CsCdBr₃ (P6₃/mmc) | r2SCAN+rVV10 | density ρ 4.79 g/cm^3 | ΔE vs. competing phases -19 meV atom⁻¹ | cohesive energy per atom 2.81 eV per atom; vs observed: density = 4.77 g/cm³ (hexagonal)
LuAuO₂ (R-3m) | r2SCAN+rVV10 | density ρ 10.87 g/cm^3 | ΔE vs. competing phases 86 meV atom⁻¹ | cohesive energy per atom 5.96 eV per atom
CaIn₇Sn (Cmmm) | r²SCAN | density ρ 6.76 g/cm^3 | cohesive energy per atom 2.63 eV per atom | density of states at the Fermi level 0.44 per eV per atom
CaThF₆ (I2₁3) | r²SCAN | density ρ 5.58 g/cm^3 | ΔE vs. competing phases 63 meV atom⁻¹ | cohesive energy per atom 5.96 eV per atom
Cs₂U₂O₇ (C2/m) | r²SCAN | density ρ 6.48 g/cm^3 | cohesive energy per atom 5.96 eV per atom
Ba3UO6 (P21/c) | r²SCAN | density ρ 6.68 g/cm^3 | ΔE vs. competing phases -40 meV atom⁻¹ | cohesive energy per atom 6.15 eV per atom
CaGa₂Br₅Cl (P2₁2₁2₁) | r2SCAN+rVV10 | density ρ 3.91 g/cm^3 | ΔE vs. competing phases 9 meV atom⁻¹ | cohesive energy per atom 3.29 eV per atom
MnSbO₄ (Cmmm) | r2SCAN+rVV10 | density ρ 5.95 g/cm^3 | ΔE vs. competing phases -14 meV atom⁻¹ | cohesive energy per atom 4.79 eV per atom